{"formula": "Al5As4Sb", "sg": "I-4m2", "xc": "vdW-DF3-opt2", "V/N [Å³/atom]": 24.4}
{"formula": "SnTiHfO6", "sg": "#149", "xc": "revTPSS", "V/N [Å³/atom]": 11.6}
{"formula": "Ga2SiS", "sg": "#122", "case": "+2% strain applied along the [100] axis", "xc": "r²SCAN", "frequency of the lowest Γ-point optical mode (negative values denote imaginary frequencies) [cm^-1]": 83.51, "orientationally averaged electronic relative permittivity εr,∞": 10.27, "direction-averaged n(0)": 3.205}
{"formula": "CuSc3Y3Si2", "sg": "#189", "xc": "PET-MAD-S 1.6 (machine-learned potential)", "frequency of the lowest Γ-point optical mode (negative values denote imaginary frequencies) [cm^-1]": 96.23}
{"formula": "Cu4HfLi", "sg": "#216", "xc": "HSE", "computed energy band gap [eV]": 0.00}
{"formula": "La2Cl3I3", "sg": "#174", "xc": "GGA-PBEsol", "remark": "without LO-TO splitting", "highest Γ-point phonon frequency [cm^-1]": 226}
{"formula": "GaAlIn2N3Sb", "sg": "#8", "xc": "GGA-PBEsol", "frequency of the lowest Γ-point optical mode (negative values denote imaginary frequencies) [cm^-1]": 58.10}
{"formula": "calcium scandate (CaSc2O4)", "sg": "#11", "xc": "LDA", "remark": "doubtful", "direction-averaged hole mass mh (harmonic mean) [m_e]": 1.232}
{"formula": "Y2PBi", "sg": "#129", "xc": "r²SCAN", "density ρ [g/cm^3]": 5.655, "average nearest-neighbour interatomic distance [angstrom]": 2.776, "a-axis lattice constant [angstrom]": 4.982, "c [angstrom]": 9.886, "mean bond length between the P site and its 5 nearest neighbours [angstrom]": 2.676}
{"formula": "Ti2Ir2RhPt3", "sg": "Fmmm", "xc": "HSE", "isotropic aggregate VP [km/s]": 5.572, "polycrystalline shear wave velocity [km/s]": 3.203, "Debye temperature from elastic constants [K]": 435.7}
{"formula": "GaIn2Sc2La", "sg": "#139", "xc": "r2SCAN+SOC", "ΔEf [eV atom⁻¹]": -0.57}
{"formula": "Hf2NSe", "sg": "#194", "xc": "GGA-PBEsol", "electrical resistivity at 300 K [micro-ohm cm]": 26.6}
{"formula": "MgScCuSn", "sg": "F-43m", "case": "on the lattice of MgScPdSn", "xc": "GGA-PBEsol", "frequency of the lowest Γ-point optical mode (negative values denote imaginary frequencies) [cm^-1]": 81.00, "conduction-electron mean free path at 300 K [nm]": 7.739}
{"formula": "RuTi3CN3", "sg": "#99", "xc": "HSE", "remark": "without LO-TO splitting", "highest Γ-point phonon frequency [cm^-1]": 772}
{"formula": "Ag4RuCuSc4", "sg": "#65", "xc": "GGA-PBEsol", "mean Cu–neighbor distance (8 nearest neighbors) [angstrom]": 2.802}
{"formula": "germanium disulfide (GeS2)", "sg": "#137", "xc": "DD-RSH-CAM", "computed lowest direct band-gap energy E_dir [eV]": 2.947}
{"formula": "Rb2CsTeH", "sg": "P4/mmm", "xc": "PET-OMat-S (machine-learned potential)", "remark": "without LO-TO splitting", "highest Γ-point phonon frequency [cm^-1]": 629}
{"formula": "Ru3LuB", "sg": "#221", "xc": "mBEEF", "near-Fermi-level density of states (DOS, window half-width ≈ 0.2 eV) [states/eV per atom]": 1.175}
{"formula": "NbTaIn2O8", "sg": "#3", "xc": "r²SCAN", "minimum distance from Ta to its nearest neighbors [angstrom]": 1.896, "maximum first-shell Ta–neighbour separation r_max [angstrom]": 2.129}
{"formula": "Ti3ZrTe8", "sg": "#166", "case": "-1.5% strain applied along the [1-100] axis", "xc": "HSE06+D3(BJ)", "near-Fermi-level density of states (DOS, window half-width ≈ 0.4 eV) [states/eV per atom]": 0.247}
{"formula": "NbMnLaO6", "sg": "#149", "xc": "PET-OMat-S (machine-learned potential)", "V/N [Å³/atom]": 13.6}
{"formula": "Al3Nb2", "sg": "#83", "case": "at the lattice parameters of Zr2Al3", "xc": "rSCAN", "computed energy band gap [eV]": 0.00}
{"formula": "MgB2GeO6", "sg": "#148", "case": "biaxially strained by +1.5% in the (11-20) plane", "xc": "r²SCAN", "elastic strain energy [meV atom⁻¹]": 4.173, "average in-plane normal stress (+ tensile, − compressive) [GPa]": 4.967}
{"formula": "Ga4In3P6As", "sg": "#160", "case": "biaxially strained by +1.5% in the (0001) plane", "xc": "HSE", "computed energy band gap [eV]": 1.38}